Simulation summary

TaNb2RuN4 (space group Pmm2) by DFT-PBEsol → lowest optical-branch frequency at the BZ center (negative for an imaginary mode) -226.7 cm⁻¹
NaKO (space group R3m) by DFT-PBEsol → lowest optical-branch frequency at the BZ center (negative for an imaginary mode) 168.8 cm⁻¹, ⟨ε∞⟩ 3.360, lattice thermal conductivity at room temperature, averaged over x, y and z 3.401 W m⁻¹ K⁻¹, κph(300 K) perpendicular to the c axis 3.892 W m⁻¹ K⁻¹, phonon thermal conductivity along the c-axis at room temperature 2.419 W m⁻¹ K⁻¹, Tr(κL)/3 at room temperature with zero isotopic mass variance 3.406 W m⁻¹ K⁻¹
CsRbHCl (space group R3m), -0.8% biaxial strain in the (0001) plane by DFT (LDA) → lowest optical-branch frequency at the BZ center (negative for an imaginary mode) 58.24 cm⁻¹
Hg2Zn4TeSSe4 (space group C2) by DFT-r2SCAN → lowest optical-branch frequency at the BZ center (negative for an imaginary mode) 20.60 cm⁻¹
ordered Ta0.5Nb1.5Ni (space group Fmm2), with the lattice vectors of TaW3Ni2 by DFT-PBEsol → lowest optical-branch frequency at the BZ center (negative for an imaginary mode) 106.5 cm⁻¹
Cd2Hg3S3Se2 (space group Imm2), under biaxial strain of +1.2% in the (001) plane by DFT-r2SCAN → lowest optical-branch frequency at the BZ center (negative for an imaginary mode) 20.23 cm⁻¹
WV2 (space group Fd-3m) by SevenNet-l3i5 (machine-learned potential) → lowest optical-branch frequency at the BZ center (negative for an imaginary mode) 68.72 cm⁻¹
Ca6SnS8 (space group Fm-3m) by DFT-r2SCAN → lowest optical-branch frequency at the BZ center (negative for an imaginary mode) 100.8 cm⁻¹, ⟨ε∞⟩ 4.675, long-wavelength index of refraction (isotropic average) 2.162, ne − no 0.000
Al5P4Sb (space group I-4), -1.5% biaxial strain in the (001) plane by DFT-PBEsol → lowest optical-branch frequency at the BZ center (negative for an imaginary mode) 110.4 cm⁻¹, lattice thermal conductivity at room temperature, averaged over x, y and z 24.30 W m⁻¹ K⁻¹, κph(300 K) perpendicular to the c axis 24.43 W m⁻¹ K⁻¹, phonon thermal conductivity along the c-axis at room temperature 24.05 W m⁻¹ K⁻¹, Tr(κL)/3 at room temperature with zero isotopic mass variance 24.52 W m⁻¹ K⁻¹
HfRu2Ge (space group P4/mmm) by DFT-PBEsol → lowest optical-branch frequency at the BZ center (negative for an imaginary mode) 113.5 cm⁻¹, linear CTE α_avg (300 K) 7.914 ×10⁻⁶ K⁻¹, Grüneisen coefficient at a temperature of 300 K 2.084
MgPtSi (space group F-43m) by DFT-PBEsol → lowest optical-branch frequency at the BZ center (negative for an imaginary mode) 205.7 cm⁻¹
Mo2WSi6 (space group C222) by DFT-r2SCAN → lowest optical-branch frequency at the BZ center (negative for an imaginary mode) 176.2 cm⁻¹